rhombohedral ordered Sc0.8In0.2N [R-3m, no. 166], neutral V_N (site 1 of 3), 30-atom simulation cell | WC | calculated gap between filled and empty levels: 0.000 eV
beta-Si3N4, Al_Si, doped with 16.7% aluminum | DFT-PBEsol | lattice constant a: 7.731 Å | lattice constant c: 2.934 Å | mean distance from the doped site to its 4 nearest neighbours: 1.826 Å | change in volume per atom: 3.375 %
hexagonal La2Be3P4 [P-6m2, no. 187] | DFT-PBEsol (remark: doubtful: it includes the strain energy of another functional's geometry) | formation energy: -0.57 eV/atom
monoclinic Hg4Au3AgTe4I4 [Pm, no. 6] | DFT-PBEsol | volume: 32.5 Å³/atom
monoclinic ordered Cs0.5Rb0.5Cd4As3 [P2/m, no. 10] | DFT-PBEsol | density: 6.028 g/cm³ | mean distance to the nearest neighbour: 2.784 Å | lattice constant a: 7.754 Å | lattice constant b: 4.480 Å | lattice constant c: 12.70 Å | β of the conventional cell: 101.8 °
(10-10)-oriented wurtzite CuCl surface, 6.6 Å thick | DFT-r2SCAN (remark: doubtful: the cells may differ in a second way, such as a distortion that only some of them made, so their differences needn't come from the stated change) | ionization potential: 5.30 eV
rhombohedral InGaO3 [R-3, no. 148] | DFT-PBEsol | lattice constant a: 5.233 Å | lattice constant c: 14.07 Å | density: 6.943 g/cm³ | mean distance to the nearest neighbour: 1.986 Å | shortest distance between two atoms: 1.958 Å
rhombohedral GaTlSeTe [R3m, no. 160] | PBE+D3 (remark: doubtful) | density of states within about 0.2 eV of the Fermi level: 0.102 states/eV per atom
(10-10)-oriented rhombohedral TaHfC2 surface [R-3m, no. 166], 4.6 Å thick | PET-OMAD-S (machine-learned potential) | surface energy: 4.10 J/m2
CdZnTe2 [P3m1], (11-20) surface, 4.5 Å film | PET-OMat-S+D3(BJ) (machine-learned potential) | surface energy: 0.32 J/m2
(110)-oriented tetragonal Cu2SrSb2 surface [P4/nmm, no. 129], 9.0 Å thick | DFT-r2SCAN | surface energy: 0.66 J/m2
(10-10)-oriented Mn2Sc Laves phase surface, 8.4 Å thick | DFT-PBEsol (remark: doubtful) | surface energy: 2.20 J/m2
WMoS2Se2 [Cm], sheet, 3 layers | PBE+D3(BJ) | ionization potential: 5.02 eV
monoclinic NbCrS4 [Cm, no. 8], free-standing 2D crystal, layer count 1 | PBE+D3(BJ) | work function: 5.91 eV
cubic ordered Hf0.75Zr0.25N [Pm-3m, no. 221], O_N (next to 4 Hf and 2 Zr), on 1 of 16 sublattice sites | DFT-r2SCAN | lattice constant a: 4.534 Å | mean distance from the doped site to its 6 nearest neighbours: 2.368 Å | change in volume per atom: 0.224 %
As2S3, free-standing 2D crystal | DFT-PBEsol | ionization potential: 5.75 eV